DFT results

reaction in water of the HF2⁻ anion with the silicon nitride model compound Si(NH2)2F-NHSiH3 to break the Si–N bond, 1 further explicit water, etchant at 1 mol/L, associative path / ωB97M-V/SMD//B3LYP-D4 (remark: this method missed its lab check; the change with temperature is unreliable; probably overstates the barrier, as another protonated group would leave first; with so few waters the separated reactants lie too high, so the etchant seems too reactive; ωB97M-V's Si-N barriers are far below those from measured etch rates) / Gibbs free energy of activation ΔG‡ at 80 °C for the greatest climb from the reactants or any previously reached minimum 50.1 kJ/mol / log10 of the pseudo-first-order Eyring rate constant per bond in s⁻¹ at 80 °C and 1 mol/L etchant 5.5
aqueous cleavage of the Si-O bond of Si(OH)2-O in the ring Si(OH)2O(SiH2O)4 (a cluster model of SiO2) by water (helped by H3PO4), 3 additional explicit water molecules, 1 M etchant, associative mechanism / ωB97M-V/SMD//B3LYP-D4 (remark: this method missed its lab check; the change with temperature is unreliable) / Gibbs free energy of activation ΔG‡ at 80 °C for the greatest climb from the reactants or any previously reached minimum 101.3 kJ/mol / log10 of the pseudo-first-order Eyring rate constant per bond in s⁻¹ at 80 °C and 1 mol/L etchant -2.1 / Gibbs free energy of activation ΔG‡ at 160 °C for the greatest climb from the reactants or any previously reached minimum 119.3 kJ/mol / log10 of the pseudo-first-order Eyring rate constant per bond in s⁻¹ at 160 °C and 1 mol/L etchant -1.4
H3PO4 attack on a SiF3-OSi(OH)2F cluster representing SiO2 with Si–O bond rupture in aqueous medium, 3 additional explicit water molecules, 1 M etchant, associative mechanism / ωB97M-V/SMD//B3LYP-D4 (remark: this method missed its lab check; the change with temperature is unreliable) / Gibbs free energy of activation ΔG‡ at 80 °C for the greatest climb from the reactants or any previously reached minimum 49.7 kJ/mol / log10 of the pseudo-first-order Eyring rate constant per bond in s⁻¹ at 80 °C and 1 mol/L etchant 5.5 / Gibbs free energy of activation ΔG‡ at 160 °C for the greatest climb from the reactants or any previously reached minimum 68.8 kJ/mol / log10 of the pseudo-first-order Eyring rate constant per bond in s⁻¹ at 160 °C and 1 mol/L etchant 4.7
aqueous cleavage of the B-O bond of [B(OH)F2-OSiH3]⁻ (a cluster model of borosilicate glass) by acid hydrolysis with H3O⁺, explicit solvation by 3 extra waters, 1 molar etchant, dissociative channel / ωB97M-V/SMD//B3LYP-D4 (remark: this method missed its lab check; the change with temperature is unreliable; rough, as its top isn't a saddle) / Gibbs free energy of activation ΔG‡ at 80 °C for the greatest climb from the reactants or any previously reached minimum 64.3 kJ/mol / log10 of the pseudo-first-order Eyring rate constant per bond in s⁻¹ at 80 °C and 1 mol/L etchant 3.4 / Gibbs free energy of activation ΔG‡ at 160 °C for the greatest climb from the reactants or any previously reached minimum 78.4 kJ/mol / log10 of the pseudo-first-order Eyring rate constant per bond in s⁻¹ at 160 °C and 1 mol/L etchant 3.5
Si–Ge bond cleavage in SiH(GeH3)(SiH3)-GeH3 (a cluster model of SiGe) by F⁻ in aqueous solution, 3 additional explicit water molecules, 1 M etchant, associative mechanism / ωB97M-V/SMD//B3LYP-D4 (remark: this method missed its lab check; the change with temperature is unreliable; ωB97M-V's barriers for Ge and SiGe are far above those from measured etch rates) / Gibbs free energy of activation ΔG‡ at 80 °C for the greatest climb from the reactants or any previously reached minimum 105.6 kJ/mol / log10 of the pseudo-first-order Eyring rate constant per bond in s⁻¹ at 80 °C and 1 mol/L etchant -2.7
the aqueous cleavage of the Si-O bond of Si(OH)2F-OSiH3 (a cluster model of SiO2) by water (helped by acetic acid), 3 further explicit waters, etchant at 1 mol/L, associative path / ωB97M-V/SMD//B3LYP-D4 (remark: this method missed its lab check; the change with temperature is unreliable) / Gibbs free energy of activation ΔG‡ at 80 °C for the greatest climb from the reactants or any previously reached minimum 64.3 kJ/mol / log10 of the pseudo-first-order Eyring rate constant per bond in s⁻¹ at 80 °C and 1 mol/L etchant 3.4
aqueous cleavage of the Sn-O bond of Sn(OH)3-OGa(OH)2(H2O) (a cluster model of an oxide of In, Ga, Zn or Sn, such as IGZO or ITO) by HF2⁻, extra explicit waters: 3, etchant: 1 M, path: new group binds to the metal first / ωB97M-V/SMD//B3LYP-D4 (remark: this method missed its lab check; the change with temperature is unreliable; the metal has fewer neighbors than in many solids, so may react far more easily than its film; the metal may hold too few waters; ωB97M-V's barriers on metals are below measured ones; forms with a further bridge, which can be much lower, were left out) / Gibbs free energy of activation ΔG‡ at 80 °C for the greatest climb from the reactants or any previously reached minimum 44.3 kJ/mol / log10 of the pseudo-first-order Eyring rate constant per bond in s⁻¹ at 80 °C and 1 mol/L etchant 6.3
aqueous cleavage of the Si-O bond of SiH2(SiH3)-OH (a cluster model of silicon) by F⁻, 3 additional explicit water molecules, 1 M etchant, associative mechanism / ωB97M-V/SMD//B3LYP-D4 (remark: this method missed its lab check; the change with temperature is unreliable; rough, as its top isn't a saddle) / Gibbs free energy of activation ΔG‡ at 80 °C for the greatest climb from the reactants or any previously reached minimum 92.4 kJ/mol / log10 of the pseudo-first-order Eyring rate constant per bond in s⁻¹ at 80 °C and 1 mol/L etchant -0.8
oxidation of the Si-Si linkage in Si(OH)3-SiH3 (a molecular model of silicon) in aqueous media with H2O2 as the oxidant, etchant conc. 1 M, multistep oxidation, 0 extra explicit H2O / ωB97M-V/SMD//B3LYP-D4 (remark: this method missed its lab check; the change with temperature is unreliable) / Gibbs free energy of activation ΔG‡ at 80 °C for the greatest climb from the reactants or any previously reached minimum 130.5 kJ/mol / log10 of the pseudo-first-order Eyring rate constant per bond in s⁻¹ at 80 °C and 1 mol/L etchant -6.4
HF2⁻-induced Si–C bond scission in Si(OSiH3)(OH)2–CH3 (low-k OSG cluster model) in aqueous solution, 3 additional explicit water molecules, 1 M etchant, associative mechanism / ωB97M-V/SMD//B3LYP-D4 (remark: this method missed its lab check; the change with temperature is unreliable) / Gibbs free energy of activation ΔG‡ at 80 °C for the greatest climb from the reactants or any previously reached minimum 163.5 kJ/mol / log10 of the pseudo-first-order Eyring rate constant per bond in s⁻¹ at 80 °C and 1 mol/L etchant -11.3
the aqueous cleavage of the Si-Cl bond of Si(OSiH3)(OH)2-Cl (a cluster model of SiO2 with leftover Cl) by F⁻, 3 further explicit waters, etchant at 1 mol/L, associative path / ωB97M-V/SMD//B3LYP-D4 (remark: this method missed its lab check; the change with temperature is unreliable) / Gibbs free energy of activation ΔG‡ at 80 °C for the greatest climb from the reactants or any previously reached minimum 35.0 kJ/mol / log10 of the pseudo-first-order Eyring rate constant per bond in s⁻¹ at 80 °C and 1 mol/L etchant 7.7
the aqueous cleavage of the Si-N bond of Si(NH2)3-NHSiH3 (a cluster model of silicon nitride) by HF with acetic acid, 3 further explicit waters, etchant at 1 mol/L, its parts already together, associative path / ωB97M-V/SMD//B3LYP-D4 (remark: this method missed its lab check; the change with temperature is unreliable; probably overstates the barrier, as another protonated group would leave first; ωB97M-V's Si-N barriers are far below those from measured etch rates) / Gibbs free energy of activation ΔG‡ at 80 °C for the greatest climb from the reactants or any previously reached minimum 29.7 kJ/mol / log10 k (Eyring, per bond, k in s⁻¹, 80 °C, 1 M preassociated etchant) 8.5
cleavage of the Si–Ge bond by aqueous HF2⁻ in the SiH(GeH3)F-GeH3 cluster model of SiGe, 3 additional explicit water molecules, 1 M etchant, associative mechanism / ωB97M-V/SMD//B3LYP-D4 (remark: this method missed its lab check; the change with temperature is unreliable; rough, as its top isn't a saddle; B3LYP-D4 and ωB97M-V disagree, so the saddle may be misplaced; ωB97M-V's barriers for Ge and SiGe are far above those from measured etch rates) / Gibbs free energy of activation ΔG‡ at 80 °C for the greatest climb from the reactants or any previously reached minimum 55.9 kJ/mol / log10 of the pseudo-first-order Eyring rate constant per bond in s⁻¹ at 80 °C and 1 mol/L etchant 4.6
cleavage of the Ge–H bond in the GeH2(SiH3)–H cluster model of SiGe by OH⁻ in aqueous solution, adduct-free direct pathway, 1 M etchant, 3 added explicit waters / ωB97M-V/SMD//B3LYP-D4 (remark: this method missed its lab check; the change with temperature is unreliable; ωB97M-V's barriers for Ge and SiGe are far above those from measured etch rates) / Gibbs free energy of activation ΔG‡ at 80 °C for the greatest climb from the reactants or any previously reached minimum 130.1 kJ/mol / log10 of the pseudo-first-order Eyring rate constant per bond in s⁻¹ at 80 °C and 1 mol/L etchant -6.4
the aqueous cleavage of the Si-N bond of Si(NH2)3-NHSi(CH3)3 (a cluster model of SiCN) by F⁻, 3 further explicit waters, etchant at 1 mol/L, associative path / ωB97M-V/SMD//B3LYP-D4 (remark: this method missed its lab check; the change with temperature is unreliable; ωB97M-V's Si-N barriers are far below those from measured etch rates) / Gibbs free energy of activation ΔG‡ at 80 °C for the greatest climb from the reactants or any previously reached minimum 94.0 kJ/mol / log10 of the pseudo-first-order Eyring rate constant per bond in s⁻¹ at 80 °C and 1 mol/L etchant -1.0
Si(CH3)2F–OSiH3 + HF (aqueous Si–O cleavage, low-k organosilicate cluster model), 3 additional explicit water molecules, 1 M etchant, associative mechanism / ωB97M-V/SMD//B3LYP-D4 (remark: this method missed its lab check; the change with temperature is unreliable) / Gibbs free energy of activation ΔG‡ at 80 °C for the greatest climb from the reactants or any previously reached minimum 78.3 kJ/mol / log10 of the pseudo-first-order Eyring rate constant per bond in s⁻¹ at 80 °C and 1 mol/L etchant 1.3
Si-C bond breaking by aqueous F⁻ etchant on SiC or SiCO (both represented by the Si(CH2SiH3)2(OH)-CH2SiH3 cluster), 3 additional explicit water molecules, 1 M etchant, associative mechanism / ωB97M-V/SMD//B3LYP-D4 (remark: this method missed its lab check; the change with temperature is unreliable) / Gibbs free energy of activation ΔG‡ at 80 °C for the greatest climb from the reactants or any previously reached minimum 156.6 kJ/mol / log10 of the pseudo-first-order Eyring rate constant per bond in s⁻¹ at 80 °C and 1 mol/L etchant -10.3
the aqueous cleavage of the Si-Si bond of SiH(OH)2-SiH3 (a cluster model of silicon) by HF2⁻, 3 further explicit waters, etchant at 1 mol/L, associative path / ωB97M-V/SMD//B3LYP-D4 (remark: this method missed its lab check; the change with temperature is unreliable) / Gibbs free energy of activation ΔG‡ at 80 °C for the greatest climb from the reactants or any previously reached minimum 61.1 kJ/mol / log10 of the pseudo-first-order Eyring rate constant per bond in s⁻¹ at 80 °C and 1 mol/L etchant 3.8
HF2⁻-induced Si–Si bond breaking in SiH(OSiH3)(SiH3)–SiH3 in water (cluster model for native silicon oxide), 3 additional explicit water molecules, 1 M etchant, associative mechanism / ωB97M-V/SMD//B3LYP-D4 (remark: this method missed its lab check; the change with temperature is unreliable; rough, as its top isn't a saddle) / Gibbs free energy of activation ΔG‡ at 80 °C for the greatest climb from the reactants or any previously reached minimum 87.6 kJ/mol / log10 of the pseudo-first-order Eyring rate constant per bond in s⁻¹ at 80 °C and 1 mol/L etchant -0.1
hydrolysis of the Si–N bond in the silicon nitride cluster model Si(OH)3-NHSiH3 by water in aqueous solution, microsolvated by 3 additional waters, in pure water, associative channel / ωB97M-V/SMD//B3LYP-D4 (remark: this method missed its lab check; the change with temperature is unreliable; ωB97M-V's Si-N barriers are far below those from measured etch rates) / Gibbs free energy of activation ΔG‡ at 80 °C for the greatest climb from the reactants or any previously reached minimum 99.0 kJ/mol / base-10 logarithm of the per-bond Eyring rate (s⁻¹) in neat water at 80 °C -1.8 / Gibbs free energy of activation ΔG‡ at 160 °C for the greatest climb from the reactants or any previously reached minimum 114.0 kJ/mol / base-10 logarithm of the per-bond Eyring rate (s⁻¹) in neat water at 160 °C -0.8
the aqueous cleavage of the Ga-O bond of Ga(OH)2(H2O)-OIn(OH)2(H2O) (a cluster model of an oxide of In, Ga, Zn or Sn, such as IGZO or ITO) by F⁻, 3 further explicit waters, etchant at 1 mol/L, a path on which the metal first binds the new group / ωB97M-V/SMD//B3LYP-D4 (remark: this method missed its lab check; the change with temperature is unreliable; the metal has fewer neighbors than in many solids, so may react far more easily than its film; the metal may hold too few waters; ωB97M-V's barriers on metals are below measured ones; forms with a further bridge, which can be much lower, were left out) / Gibbs free energy of activation ΔG‡ at 80 °C for the greatest climb from the reactants or any previously reached minimum 26.9 kJ/mol / log10 of the pseudo-first-order Eyring rate constant per bond in s⁻¹ at 80 °C and 1 mol/L etchant 8.9
Nb–O bond cleavage in NbO(OH)2-ONbO(OH)2 (a cluster model of Nb2O5) by HF together with H3O⁺ in aqueous solution, extra explicit H2O: 3, etchant: 1 mol/L, preassociated, pathway: metal binds incoming ligand first / ωB97M-V/SMD//B3LYP-D4 (remark: this method missed its lab check; the change with temperature is unreliable; the metal has fewer neighbors than in many solids, so may react far more easily than its film; the metal may hold too few waters; ωB97M-V's barriers on metals are below measured ones; forms with a further bridge, which can be much lower, were left out) / Gibbs free energy of activation ΔG‡ at 80 °C for the greatest climb from the reactants or any previously reached minimum 32.6 kJ/mol / log10 k (Eyring, per bond, k in s⁻¹, 80 °C, 1 M preassociated etchant) 8.0
cleavage of the Si–O bond by aqueous OH⁻ in the Si(OSiH3)3-OSiH3 cluster model of SiO2, 3 additional explicit water molecules, 1 M etchant, associative mechanism / ωB97M-V/SMD//B3LYP-D4 (remark: this method missed its lab check; the change with temperature is unreliable) / Gibbs free energy of activation ΔG‡ at 80 °C for the greatest climb from the reactants or any previously reached minimum 66.8 kJ/mol / log10 of the pseudo-first-order Eyring rate constant per bond in s⁻¹ at 80 °C and 1 mol/L etchant 3.0
aqueous cleavage of the Si-O bond of SiF2-O in the ring SiF2O(SiH2O)4 (a cluster model of SiO2) by water (helped by H3PO4), 3 additional explicit water molecules, 1 M etchant, associative mechanism / ωB97M-V/SMD//B3LYP-D4 (remark: this method missed its lab check; the change with temperature is unreliable) / Gibbs free energy of activation ΔG‡ at 80 °C for the greatest climb from the reactants or any previously reached minimum 73.3 kJ/mol / log10 of the pseudo-first-order Eyring rate constant per bond in s⁻¹ at 80 °C and 1 mol/L etchant 2.0 / Gibbs free energy of activation ΔG‡ at 160 °C for the greatest climb from the reactants or any previously reached minimum 92.3 kJ/mol / log10 of the pseudo-first-order Eyring rate constant per bond in s⁻¹ at 160 °C and 1 mol/L etchant 1.8
oxidative reaction of H2O2 with the Si–H bond of Si(GeH3)2(SiH3)–H (a molecular model of SiGe) in aqueous medium, stepwise oxidative pathway, 1 M etchant, 3 added explicit waters / ωB97M-V/SMD//B3LYP-D4 (remark: this method missed its lab check; the change with temperature is unreliable) / Gibbs free energy of activation ΔG‡ at 80 °C for the greatest climb from the reactants or any previously reached minimum 153.9 kJ/mol / log10 of the pseudo-first-order Eyring rate constant per bond in s⁻¹ at 80 °C and 1 mol/L etchant -9.9
Si–O bond cleavage in Si(OSiH3)2(OH)-OSiH3 (a cluster model of SiO2) by F⁻ in aqueous solution, 3 additional explicit water molecules, 1 M etchant, associative mechanism / ωB97M-V/SMD//B3LYP-D4 (remark: this method missed its lab check; the change with temperature is unreliable) / Gibbs free energy of activation ΔG‡ at 80 °C for the greatest climb from the reactants or any previously reached minimum 86.7 kJ/mol / log10 of the pseudo-first-order Eyring rate constant per bond in s⁻¹ at 80 °C and 1 mol/L etchant 0.0
Si-Br bond cleavage in SiH2(SiH3)-Br (cluster model of halogen-etched Si) by aqueous HF2⁻, 3 additional explicit water molecules, 1 M etchant, associative mechanism / ωB97M-V/SMD//B3LYP-D4 (remark: this method missed its lab check; the change with temperature is unreliable; rough, as its top isn't a saddle) / Gibbs free energy of activation ΔG‡ at 80 °C for the greatest climb from the reactants or any previously reached minimum 40.1 kJ/mol / log10 of the pseudo-first-order Eyring rate constant per bond in s⁻¹ at 80 °C and 1 mol/L etchant 6.9
H3PO4 attack on a Si(OH)2F-OSiH3 cluster representing SiO2 with Si–O bond rupture in aqueous medium, 3 additional explicit water molecules, 1 M etchant, associative mechanism / ωB97M-V/SMD//B3LYP-D4 (remark: this method missed its lab check; the change with temperature is unreliable) / Gibbs free energy of activation ΔG‡ at 80 °C for the greatest climb from the reactants or any previously reached minimum 82.3 kJ/mol / log10 of the pseudo-first-order Eyring rate constant per bond in s⁻¹ at 80 °C and 1 mol/L etchant 0.7 / Gibbs free energy of activation ΔG‡ at 160 °C for the greatest climb from the reactants or any previously reached minimum 99.8 kJ/mol / log10 of the pseudo-first-order Eyring rate constant per bond in s⁻¹ at 160 °C and 1 mol/L etchant 0.9
acid hydrolysis of the Si-O bond in Si(OCH3)2(CH2CH2CH3)-OCH3 by aqueous H3O⁺, 3 additional explicit water molecules, 1 M etchant, associative mechanism / ωB97M-V/SMD//B3LYP-D4 (remark: this method missed its lab check; the change with temperature is unreliable; probably too high, as the hydronium must stay beside the bond) / Gibbs free energy of activation ΔG‡ at 80 °C for the greatest climb from the reactants or any previously reached minimum 94.0 kJ/mol / log10 of the pseudo-first-order Eyring rate constant per bond in s⁻¹ at 80 °C and 1 mol/L etchant -1.0 / Gibbs free energy of activation ΔG‡ at 160 °C for the greatest climb from the reactants or any previously reached minimum 109.5 kJ/mol / log10 of the pseudo-first-order Eyring rate constant per bond in s⁻¹ at 160 °C and 1 mol/L etchant -0.2
rupture of the Si–Cl bond on acid (H3O⁺) hydrolysis of Si(OH)3-Cl in water, 3 additional explicit water molecules, 1 M etchant, associative mechanism / ωB97M-V/SMD//B3LYP-D4 (remark: this method missed its lab check; the change with temperature is unreliable; probably too high, as the hydronium must stay beside the bond) / Gibbs free energy of activation ΔG‡ at 80 °C for the greatest climb from the reactants or any previously reached minimum 76.1 kJ/mol / log10 of the pseudo-first-order Eyring rate constant per bond in s⁻¹ at 80 °C and 1 mol/L etchant 1.6 / Gibbs free energy of activation ΔG‡ at 160 °C for the greatest climb from the reactants or any previously reached minimum 92.6 kJ/mol / log10 of the pseudo-first-order Eyring rate constant per bond in s⁻¹ at 160 °C and 1 mol/L etchant 1.8
H3PO4 attack on a Si(CH3)2(NH2)-NHSiH3 cluster representing SiCN with Si–N bond rupture in aqueous medium, 3 additional explicit water molecules, 1 M etchant, associative mechanism / ωB97M-V/SMD//B3LYP-D4 (remark: this method missed its lab check; the change with temperature is unreliable; ωB97M-V's Si-N barriers are far below those from measured etch rates) / Gibbs free energy of activation ΔG‡ at 80 °C for the greatest climb from the reactants or any previously reached minimum 29.3 kJ/mol / log10 of the pseudo-first-order Eyring rate constant per bond in s⁻¹ at 80 °C and 1 mol/L etchant 8.5 / Gibbs free energy of activation ΔG‡ at 160 °C for the greatest climb from the reactants or any previously reached minimum 41.9 kJ/mol / log10 of the pseudo-first-order Eyring rate constant per bond in s⁻¹ at 160 °C and 1 mol/L etchant 7.9
HF-facilitated splitting of the Si–N linkage of Si(NH2)3-NH2 (a molecular model of silicon nitride) by water in aqueous media, 3 additional explicit water molecules, 1 M etchant, associative mechanism / ωB97M-V/SMD//B3LYP-D4 (remark: this method missed its lab check; the change with temperature is unreliable; ωB97M-V's Si-N barriers are far below those from measured etch rates) / Gibbs free energy barrier at 80 °C (largest rise from the reactants or any preceding minimum, including off-path minima) 59.7 kJ/mol / log10 of the pseudo-first-order Eyring rate constant per bond in s⁻¹ at 80 °C and 1 mol/L etchant 4.0